Within rigid-ion Morse (force field), cubic Mg4SiGeO8 (space group F-43m) is found to have a volume of 10.0 Å³ per atom. tetragonal Ti4CoAg3 (space group P4/mmm) was studied in r²SCAN, where its energy of formation equals -0.03 eV per atom. Within r2SCAN+rVV10, orthorhombic Mo2VReS8 (space group Imm2) (+1.2% biaxial strain parallel to (010)) is found to have a hole mass (harmonic mean over directions) of 0.770 m_e. Within GGA-PBEsol, CrCo4Ga3 (space group P4/mmm) is found to have an energy of formation of -0.21 eV per atom. tetragonal Cr4Ga (space group I4/m) was studied in LAK, where its density of states within about 0.2 eV of the Fermi level equals 0.651 states/eV per atom. Within r²SCAN, rhombohedral Pd3Pt2Fe3 (space group R-3m) (constrained to the Co3Pt2Fe3 lattice) is found to have a net moment of 1.37 μB per atom. Within r²SCAN, orthorhombic Ta3WAl12 (space group Immm) (+2% biaxial strain parallel to (001)) is found to have a density of states within about 0.4 eV of the Fermi level of 0.265 states/eV per atom, an energy relative to the unstrained cell of 13.47 meV/atom and a mean in-plane stress, positive in tension of 6.738 GPa. Within PET-OMat-S (machine-learned potential), trigonal SrMgAg2In2 (space group P-3m1) (-0.5% biaxial strain parallel to (0001)) is found to have a volume of 25.4 Å³ per atom. trigonal Ba2CaS3 (space group P-3m1) was studied in SevenNet-0+D3(BJ) (machine-learned potential), where its elastic constant C44 equals 34.15 GPa, its Poisson's ratio (Hill average) equals 0.288, its longitudinal speed of sound in a polycrystal equals 4.652 km/s, its transverse speed of sound in a polycrystal equals 2.540 km/s and its elastic Debye temperature equals 275.0 K. Within PET-OMat-S (machine-learned potential), monoclinic BaIn4As2 (space group C2/m) is found to have a volume of 29.4 Å³ per atom. Within MS-PBEl, Fe3CoPdCu (space group P3m1) is found to have a net moment of 1.69 μB per atom. Within HSE06+D3, monoclinic C5FeO5 (space group C2/c) is found to have a theoretical smallest direct gap of 4.936 eV. rhombohedral WNbV2C3 (space group R3m) was studied in r2SCAN+SOC, where its density of states within about 0.2 eV of the Fermi level equals 0.498 states/eV per atom. HfFe4Al8 (space group I4/mmm) (at 5 GPa) was studied in GGA-PBEsol, where its elastic constant C13 equals 75.84 GPa, its elastic constant C33 equals 350.9 GPa, its elastic constant C44 equals 87.40 GPa, its largest spin moment on one atom equals 1.217 μB, its Poisson's ratio (Hill average) equals 0.235 and its longitudinal speed of sound in a polycrystal equals 7.234 km/s. tetragonal BaSr2CaMg4Co4Ge8 (space group I4/mmm) was studied in r²SCAN, where its density of states within about 0.4 eV of the Fermi level equals 0.570 states/eV per atom. monoclinic SnCd5S3Te3 (space group Cm) was studied in GGA-PBEsol, where its energy of formation equals -0.36 eV per atom. Within r2SCAN+rVV10, tetragonal SrFeSn2Ge (space group I4mm) is found to have a volume of 23.3 Å³ per atom. Within r2SCAN+D3(BJ), monoclinic Sc2Bi2Sb2Te9 (space group Cm) (at a pressure of 4 GPa) is found to have a volume of 29.8 Å³ per atom. monoclinic Hf2Nb2B3 (space group C2/m) was studied in r²SCAN, where its lattice constant a equals 10.92 Å, its lattice constant b equals 3.398 Å, its lattice constant c equals 5.668 Å, its density equals 9.280 g/cm³, its mean distance to the nearest neighbour equals 2.282 Å and its β of the conventional cell equals 101.8 °. Within GGA-PBEsol, monoclinic In4SiO8 (space group C2/m) (at a pressure of 4 GPa) is found to have a volume of 12.3 Å³ per atom. Within HSE, trigonal Ir2CoPdSi2 (space group P3m1) (-3% biaxial strain parallel to (0001)) is found to have a net moment of 0.31 μB per atom. Within BEEF-vdW, orthorhombic Y4PtAl3 (space group Pmm2) is found to have a density of states within about 0.2 eV of the Fermi level of 0.851 states/eV per atom. Within MGGAC, tetragonal Rh4CuAl5 (space group P4/mmm) is found to have a density of states within about 0.2 eV of the Fermi level of 0.227 states/eV per atom. rhombohedral YZn2SbO6 (space group R3) was studied in optB88-vdW, where its theoretical smallest direct gap equals 2.026 eV. trigonal AcFeO6I (space group P312) was studied in SevenNet-0 (machine-learned potential), where its elastic constant C44 equals 43.57 GPa, its Poisson's ratio (Hill average) equals 0.336, its longitudinal speed of sound in a polycrystal equals 5.061 km/s, its transverse speed of sound in a polycrystal equals 2.518 km/s and its elastic Debye temperature equals 338.6 K. Within r²SCAN, monoclinic Sn2Si4GeC (space group Pm) (at a pressure of 3 GPa) is found to have a longest distance from Si to its first shell of neighbours of 2.601 Å and a change in volume of -3.307 %. rhombohedral CdSnO3 (space group R-3) (R-3-ordered, unlike-pair fraction 62%) was studied in r²SCAN, where its energy relative to the R-3 order with 25% unlike pairs equals 141.3 meV/atom. monoclinic Ba2AgB2Se6 (space group C2/m) was studied in MACE-MPA-0 (machine-learned potential), where its lowest optical phonon at the zone centre (negative if imaginary) equals 33.39 cm⁻¹. Within GGA-PBEsol, tetragonal EuAgTeF (space group P4/nmm) (constrained to the EuAgSeF lattice) is found to have a mean distance to the nearest neighbour of 2.616 Å and a mean distance from the Te site to its 4 nearest neighbours of 2.791 Å. PbZn3S2Se2 (space group Pmm2) was studied in HSE12s, where its theoretical smallest direct gap equals 2.295 eV. cinnabar HgTe (uniaxially strained by -3.6% along [0001]) was studied in LDA, where its median energy of the optical transitions equals 2.221 eV, its energy relative to the unstrained cell equals 5.051 meV/atom and its uniaxial stress, positive in tension equals -1.454 GPa. Within r²SCAN, rhombohedral Ta2ZnC (space group R-3m) (constrained to the Mo2ZnC lattice) is found to have a bulk modulus of 262 GPa.